First-principles data

- MnP-type NiSi (Pnma), (001) surface, no spin: r2SCAN electron work function 4.5 eV [lab value: NiSi (Pnma): work function 4.82 eV]